Crystal; System; Functional; Remark; Result
amorphous HfO2 with 6.7 OH per nm²; "reaction [C4H9O3P]H* + HfCp(NMe2)3 → [C4H9O3P]Hf(C5H5)(NMe2)2* + HNMe2 (HfCp(NMe2)3 = (cyclopentadienyl)tris(dimethylamido)hafnium) at a full inhibitor layer of butylphosphonic acid (bound by BuPO3H2 + OH* → PC4H10O3* + H2O; 3.3 per nm²), less one molecule per cell,, 1.19 nm² cell"; r2SCAN+rVV10; "not checked against measurements; one patch of a glass that a learned potential made"; "reaction energy (from the separated reactants to the adsorbed products) -1.31 eV; reaction energy (from the separated reactants to the separated products) -1.15 eV"
the reaction BHCl* → BH* + Cl* on Ru(0001); -; optB88-vdW//rev-vdW-DF2; not checked against measurements; reaction energy (each species adsorbed separately) -0.54 eV
the reaction SiC* → C* + Si* on Rh(111); -; optB88-vdW//rev-vdW-DF2; not checked against measurements; reaction energy (each species adsorbed separately) -0.46 eV
the reaction TaBr5* → TaBr4* + Br* on Si-terminated TaSi2(10-12); -; rev-vdW-DF2; this method puts whole depositions too far uphill; reaction energy (each species adsorbed separately) -0.83 eV
the reaction SiH2F2* → SiHF2* + H* on Ru/Si-terminated CsCl-type RuSi(110); -; r2SCAN+rVV10//rev-vdW-DF2; not checked against measurements; reaction energy (each species adsorbed separately) 0.09 eV
the reaction cyclo[C(CH2CH3)(SiH2)CHCHCHCH]* → cyclo[C(CH2CH3)(SiH)CHCHCHCH]* + H* on Ni/Si-terminated NiSi(111); -; RPBE//rev-vdW-DF2; "not checked against measurements; the surface itself rearranges"; reaction energy (each species adsorbed separately) -0.93 eV
reaction TiBr4* + SiH3* → TiBr3* + SiH3Br* on Si-terminated C49-TiSi2(021) (axes a < c < b); -; rev-vdW-DF2; "this method puts whole depositions too far uphill; the surface itself rearranges"; reaction energy (each species adsorbed separately) -0.08 eV
amorphous SiO2 with 4.1 OH/nm²; "reaction [C2H3O2]* + Hf(MeCp)2Me(OMe) → Me* + [C2H3O2]Hf(MeCp)2(OMe) (Hf(MeCp)2Me(OMe) = methoxo(methyl)bis(methylcyclopentadienyl)hafnium) at a full inhibitor layer of acetic acid (bound by AcOH + OH* → C2H3O2* + H2O; 3.4 per nm²), less one molecule per cell,, surface cell area 1.45 nm²"; rev-vdW-DF2//r2SCAN+rVV10; "not checked against measurements; one patch of a glass that a learned potential made; the separated products may be too high; the slab has a lower form"; reaction energy (from the separated reactants to the separated products) -0.72 eV
the reaction Mo(EtCp)* + O* → Mo(cyclo[C(CH2CH2)CHCHCHCH])* + OH* on Mo(110); -; optB88-vdW//rev-vdW-DF2; this method puts whole depositions too far uphill; reaction energy (each species adsorbed separately) 0.83 eV
the reaction SiHN(C(CH3)(NCH(CH3)2))(CH(CH3)2)* → iPr-amd* + SiH* on Si-terminated CoSi2(111); iPr-amd: N,N'-diisopropylacetamidinate; r2SCAN+rVV10//rev-vdW-DF2; not checked against measurements; reaction energy (each species adsorbed separately) -0.47 eV
reaction Al(C2H5)2(acac)* → Al(C2H5)(acac)* + C2H5* on Al/Rh-terminated RhAl(110); acac: acetylacetonate; r2SCAN+rVV10//rev-vdW-DF2; this method puts whole depositions too far uphill; reaction energy (each species adsorbed separately) -0.36 eV
the reaction MoBr* → Mo* + Br* on Si-terminated tetragonal MoSi2(112) precovered with 12.1 O per nm²; 1.24 nm² cell; optB88-vdW//rev-vdW-DF2; "this method puts whole depositions too far uphill; the surface itself rearranges; the layer rearranges into a higher form than its reference, and a lower one may exist; an adsorbed atom has sunk below the surface; the layer has a lower arrangement that the search missed; may include a further rebuilding of the surface"; reaction energy (each species adsorbed separately) -0.23 eV